DFT results

vdW-DF3-opt2 gives CaH₆IrK (space group F4̄3m, #216) a density of 4.45 g/cm³ and an energy above competing phases of -11 meV/atom.
rev-vdW-DF2 gives CuORb (space group Cmcm, #63) a density of 3.87 g/cm³ and an energy above competing phases of 13 meV/atom.
r2SCAN meta-GGA predicts that LiRbTe₃Zn₂ (space group Ama2, #40) has a density of 4.48 g/cm³, an energy above competing phases of 90 meV/atom and a cohesive energy of 2.53 eV/atom.
r2SCAN+rVV10 predicts that BeCl₄Tl₂ (space group Pnma, #62) has a density of 5.21 g/cm³, an energy above competing phases of -13 meV/atom and a cohesive energy of 3.46 eV/atom.
r2SCAN+rVV10 gives KTiO2 (space group R-3m) a density of 3.98 g/cm³, an energy above competing phases of 89 meV/atom, a cohesive energy of 5.54 eV/atom and a states at Fermi level of 0.22 per eV per atom.
r2SCAN+D4 gives Nb₂O₇Te (space group P2₁/c, #14) a density of 5.59 g/cm³ and an energy above competing phases of 33 meV/atom.
r2SCAN+U gives CoO₆Pb₂Ta (space group C2/m, #12) a density of 9.83 g/cm³ and an energy above competing phases of 101 meV/atom.
r2SCAN+U gives ilmenite-type MnNiO₃ (space group R3̄, #148) a density of 5.67 g/cm³ and an energy above competing phases of -45 meV/atom.
r2SCAN+rVV10 gives AgBi₂Nd (space group P4/nmm, #129) a density of 10.25 g/cm³, an energy above competing phases of -20 meV/atom and a states at Fermi level of 0.31 per eV per atom.
r2SCAN+rVV10 predicts that CsZnPO4 (space group Pnma) has a density of 4.26 g/cm³, an energy above competing phases of 15 meV/atom and a cohesive energy of 4.83 eV/atom.
r2SCAN+rVV10 predicts that AuIrLu₂ (space group P4/mmm, #123) has a density of 15.53 g/cm³, a cohesive energy of 6.11 eV/atom and a states at Fermi level of 0.577 per eV per atom.
r2SCAN+rVV10 predicts that KBSe2 (space group C2/c) has a density of 3.51 g/cm³, an energy above competing phases of 42 meV/atom and a cohesive energy of 3.87 eV/atom.
r2SCAN meta-GGA gives Sr3WO4F4 (space group I-42m) a density of 5.10 g/cm³, an energy above competing phases of 36 meV/atom and a cohesive energy of 5.88 eV/atom.
r2SCAN+rVV10 predicts that AgWO₃(OH)·H₂O (space group P2₁, #4) has a density of 6.03 g/cm³, an energy above competing phases of 25 meV/atom and a cohesive energy of 4.71 eV/atom.
rev-vdW-DF2 predicts that Te₄Th (space group P4/mcc, #124) has a density of 6.60 g/cm³, an energy above competing phases of 95 meV/atom and a states at Fermi level of 0.07 per eV per atom.
r2SCAN meta-GGA predicts that Zr4TiTc4 (space group I4/mmm) has a density of 8.39 g/cm³, a cohesive energy of 6.20 eV/atom and a states at Fermi level of 0.797 per eV per atom.